We ran HSE06-D3(BJ)//r²SCAN+rVV10 on the reaction O-H* + RuCp2 → O-Ru(C5H5)* + CpH (RuCp2 = bis(cyclopentadienyl)ruthenium) on hydroxyl-covered ($\bar{1}$11) face of monoclinic-phase HfO$_2$ with 2.3 singly coordinated and 2.3 bridging OH species per nm² (in-plane cell area 1.31 nm²) (remark: not checked against measurements; the reference surface relaxed to a lower form) and found that its reaction energy from the separated reactants to the adsorbed products is 0.63 eV, its ΔE$_{rxn}$ (separated reactants → separated products) is 2.14 eV, its net reaction energy with reactants and products at infinite separation and the surface annealed is 0.75 eV and its desorption energy E$_{des}$ of the gas-phase product is 1.51 eV.
We ran transition-state theory on rev-vdW-DF2//r²SCAN+rVV10 on the reaction MoCl5 → MoCl4* + Cl* at a full inhibitor layer of CF3C2H4SH (bound by CF3C2H4SH → C3H4SF3* + ½ H2; 5.6 per nm²) on pristine TiN(100) (1.78 nm² periodic slab, gas held at 10 Pa) (remark: not checked against measurements; from a constrained structure, not a true saddle; the top may be a constrained point on the way into the layer; with estimated vibrations) and found that its log10(k/s⁻¹) from the adsorbed state at 400 °C is -28.1.